Simulation summary

a-SiLaOxNy (Si:La = 94:6, O:N = 65:35)
functional: r2SCAN+rVV10
remark: a learned potential made the glass
harmonic vibrational heat capacity per unit mass at 500 K: 0.870 kJ/(kg K)
harmonic vibrational heat capacity per unit mass at 600 K: 0.929 kJ/(kg K)

a-Al0.63Sr0.21K0.16O1.235
functional: r2SCAN+rVV10
remark: a learned potential made the glass
harmonic vibrational heat capacity per unit mass at 100 K: 0.272 kJ/(kg K)
harmonic vibrational heat capacity per unit mass at 150 K: 0.399 kJ/(kg K)
harmonic vibrational heat capacity per unit mass at 200 K: 0.501 kJ/(kg K)
harmonic vibrational heat capacity per unit mass at 250 K: 0.581 kJ/(kg K)
harmonic vibrational heat capacity per unit mass at room temperature: 0.645 kJ/(kg K)
harmonic vibrational heat capacity per unit mass at 400 K: 0.731 kJ/(kg K)

Co64Nb14P22 amorphous alloy
functional: DFT-r2SCAN
remark: a learned potential made the glass
harmonic vibrational heat capacity per unit mass at 100 K: 0.216 kJ/(kg K)
harmonic vibrational heat capacity per unit mass at 150 K: 0.299 kJ/(kg K)
harmonic vibrational heat capacity per unit mass at 200 K: 0.345 kJ/(kg K)
harmonic vibrational heat capacity per unit mass at 250 K: 0.372 kJ/(kg K)
harmonic vibrational heat capacity per unit mass at room temperature: 0.389 kJ/(kg K)
harmonic vibrational heat capacity per unit mass at 400 K: 0.407 kJ/(kg K)

a-Ge11S8Se81
functional: r2SCAN+rVV10
remark: a learned potential made the glass
harmonic vibrational heat capacity per unit mass at 100 K: 0.230 kJ/(kg K)
harmonic vibrational heat capacity per unit mass at 150 K: 0.273 kJ/(kg K)
harmonic vibrational heat capacity per unit mass at 200 K: 0.296 kJ/(kg K)
harmonic vibrational heat capacity per unit mass at 250 K: 0.308 kJ/(kg K)
harmonic vibrational heat capacity per unit mass at room temperature: 0.316 kJ/(kg K)
harmonic vibrational heat capacity per unit mass at 400 K: 0.324 kJ/(kg K)

a-In0.51Sn0.49O1.75
functional: r2SCAN+rVV10
remark: a learned potential made the glass
harmonic vibrational heat capacity per unit mass at 500 K: 0.427 kJ/(kg K)
harmonic vibrational heat capacity per unit mass at 600 K: 0.440 kJ/(kg K)

a-Ga12Se74Te14
functional: r2SCAN+rVV10
remark: a learned potential made the glass
harmonic vibrational heat capacity per unit mass at 500 K: 0.290 kJ/(kg K)
harmonic vibrational heat capacity per unit mass at 600 K: 0.291 kJ/(kg K)

Co0.9Hf0.1 amorphous alloy
functional: DFT-r2SCAN
remark: a learned potential made the glass; some cells are partly ordered
harmonic vibrational heat capacity per unit mass at 500 K: 0.342 kJ/(kg K)
harmonic vibrational heat capacity per unit mass at 600 K: 0.345 kJ/(kg K)

amorphous Hf80Ta20 oxide
functional: r2SCAN+rVV10
remark: a learned potential made the glass
harmonic vibrational heat capacity per unit mass at 100 K: 0.118 kJ/(kg K)
harmonic vibrational heat capacity per unit mass at 150 K: 0.173 kJ/(kg K)
harmonic vibrational heat capacity per unit mass at 200 K: 0.217 kJ/(kg K)
harmonic vibrational heat capacity per unit mass at 250 K: 0.250 kJ/(kg K)
harmonic vibrational heat capacity per unit mass at room temperature: 0.274 kJ/(kg K)
harmonic vibrational heat capacity per unit mass at 400 K: 0.305 kJ/(kg K)

a-Sb28Te72
functional: r2SCAN+rVV10
remark: a learned potential made the glass
harmonic vibrational heat capacity per unit mass at 100 K: 0.169 kJ/(kg K)
harmonic vibrational heat capacity per unit mass at 150 K: 0.184 kJ/(kg K)
harmonic vibrational heat capacity per unit mass at 200 K: 0.190 kJ/(kg K)
harmonic vibrational heat capacity per unit mass at 250 K: 0.192 kJ/(kg K)
harmonic vibrational heat capacity per unit mass at room temperature: 0.194 kJ/(kg K)
harmonic vibrational heat capacity per unit mass at 400 K: 0.196 kJ/(kg K)

a-Zr0.57Al0.32Nb0.11O1.895
functional: r2SCAN+rVV10
remark: a learned potential made the glass
harmonic vibrational heat capacity per unit mass at 100 K: 0.182 kJ/(kg K)
harmonic vibrational heat capacity per unit mass at 150 K: 0.297 kJ/(kg K)
harmonic vibrational heat capacity per unit mass at 200 K: 0.390 kJ/(kg K)
harmonic vibrational heat capacity per unit mass at 250 K: 0.462 kJ/(kg K)
harmonic vibrational heat capacity per unit mass at room temperature: 0.515 kJ/(kg K)
harmonic vibrational heat capacity per unit mass at 400 K: 0.585 kJ/(kg K)

a-Ge25Sb20Se55
functional: r2SCAN+rVV10
remark: a learned potential made the glass
harmonic vibrational heat capacity per unit mass at 100 K: 0.210 kJ/(kg K)
harmonic vibrational heat capacity per unit mass at 150 K: 0.246 kJ/(kg K)
harmonic vibrational heat capacity per unit mass at 200 K: 0.263 kJ/(kg K)
harmonic vibrational heat capacity per unit mass at 250 K: 0.272 kJ/(kg K)
harmonic vibrational heat capacity per unit mass at room temperature: 0.277 kJ/(kg K)
harmonic vibrational heat capacity per unit mass at 400 K: 0.283 kJ/(kg K)

a-(In2O3)0.312(Ga2O3)0.312(ZnO)0.375
functional: r2SCAN+rVV10
remark: a learned potential made the glass
harmonic vibrational heat capacity per unit mass at 100 K: 0.192 kJ/(kg K)
harmonic vibrational heat capacity per unit mass at 150 K: 0.278 kJ/(kg K)
harmonic vibrational heat capacity per unit mass at 200 K: 0.343 kJ/(kg K)
harmonic vibrational heat capacity per unit mass at 250 K: 0.392 kJ/(kg K)
harmonic vibrational heat capacity per unit mass at room temperature: 0.427 kJ/(kg K)
harmonic vibrational heat capacity per unit mass at 400 K: 0.471 kJ/(kg K)

a-Se30Si21Te49
functional: r2SCAN+rVV10
remark: a learned potential made the glass
harmonic vibrational heat capacity per unit mass at 500 K: 0.263 kJ/(kg K)
harmonic vibrational heat capacity per unit mass at 600 K: 0.265 kJ/(kg K)

a-Si0.5B0.45Li0.05O1.7
functional: r2SCAN+rVV10
remark: a learned potential made the glass; the cells have voids
harmonic vibrational heat capacity per unit mass at 500 K: 1.08 kJ/(kg K)
harmonic vibrational heat capacity per unit mass at 600 K: 1.17 kJ/(kg K)

a-SiLaOxNy (Si:La = 61:39, O:N = 80:20)
functional: r2SCAN+rVV10
remark: a learned potential made the glass
harmonic vibrational heat capacity per unit mass at 100 K: 0.190 kJ/(kg K)
harmonic vibrational heat capacity per unit mass at 150 K: 0.280 kJ/(kg K)
harmonic vibrational heat capacity per unit mass at 200 K: 0.351 kJ/(kg K)
harmonic vibrational heat capacity per unit mass at 250 K: 0.409 kJ/(kg K)
harmonic vibrational heat capacity per unit mass at room temperature: 0.456 kJ/(kg K)
harmonic vibrational heat capacity per unit mass at 400 K: 0.523 kJ/(kg K)

a-Te0.8Sb0.2
functional: r2SCAN+rVV10
remark: a learned potential made the glass
harmonic vibrational heat capacity per unit mass at 100 K: 0.169 kJ/(kg K)
harmonic vibrational heat capacity per unit mass at 150 K: 0.184 kJ/(kg K)
harmonic vibrational heat capacity per unit mass at 200 K: 0.189 kJ/(kg K)
harmonic vibrational heat capacity per unit mass at 250 K: 0.192 kJ/(kg K)
harmonic vibrational heat capacity per unit mass at room temperature: 0.193 kJ/(kg K)
harmonic vibrational heat capacity per unit mass at 400 K: 0.195 kJ/(kg K)